First-principles data

## HfZrCN in Pm, -1% uniaxial strain along [010]
PET-OMat-S (machine-learned potential) results
total energy per atom referenced to zero strain: 1.484 meV per atom
σ_uniaxial (tensile > 0): -3.881 GPa

## Sn3Si2Ge5 in R3m, +1.6% uniaxial strain along [0001]
MACE-MPA-0 (machine-learned potential) results
total energy per atom referenced to zero strain: 1.688 meV per atom
σ_uniaxial (tensile > 0): 1.294 GPa

## HfZrGe2O8 in I-4, +2% biaxial strain in the (100) plane
MACE-MPA-0 (machine-learned potential) results
total energy per atom referenced to zero strain: 9.164 meV per atom
average in-plane stress (σxx + σyy)/2 (tensile > 0): 6.655 GPa

## ScInNb₂S₄Se₄, ultrathin sheet, strained +4% along both in-plane axes
PBE results
total energy per atom referenced to zero strain: 17.27 meV per atom
mean in-plane stress (σxx + σyy)/2 (negative in compression): 1.805 N/m